* BiGaZrO5 [C2], without spin polarization: r2SCAN+rVV10 enthalpy of formation -2.51 eV atom⁻¹